elementary step CHNH* + * → CH* + NH* on Al-terminated Al3Ta(110) | optB88-vdW//rev-vdW-DF2 (remark: the same calculation in rev-vdW-DF2 missed its lab check) | transition-state energy relative to the adsorbed reactant: 0.81 eV
formation of MoNF5* and H* from Mo(NH)F5* on the Mo/N-terminated β-Mo2N(001) slab | r2SCAN+rVV10//rev-vdW-DF2 (remark: the same calculation in rev-vdW-DF2 missed its lab check; may include the slab's own magnetism) | transition-state energy relative to the adsorbed reactant: 0.90 eV
the reaction Ir(cyclo[CCH2CH2CHCHCH2CH2CH])(MeCp)* → Ir(MeCp)* + cyclo[CCH2CH2CHCHCH2CH2CH]* on Ir(111) | RPBE//rev-vdW-DF2 (remark: only an estimate, as no saddle converged) | transition-state energy relative to the adsorbed reactant: 1.53 eV
dissociation of adsorbed Si3H8 into adsorbed SiH3SiH2SiH2 and adsorbed H on the Si-terminated (021) surface of C49-TiSi2 (indexed with a < c < b) | optB88-vdW//rev-vdW-DF2 (remark: the same calculation in rev-vdW-DF2 missed its lab check; an adsorbate has partly split; the barrier may be too low, as DFT didn't follow the whole path) | transition-state energy relative to the adsorbed reactant: 0.22 eV